DFT results

C on O's site near the interface of amorphous Al2O3 on bixbyite In2O3(001), 0.4 Å into the amorphous Al2O3 from interface 1 by HISS (remark: one site in one model; shallow levels aren't counted; the defect moves or rebonds away from this site; includes a wider rearrangement of the stack) -> thermodynamically stable charge state q at EF = Ev of bixbyite In₂O₃ 6 e, q_stable (EF = E_CBM of bixbyite In₂O₃) -2 e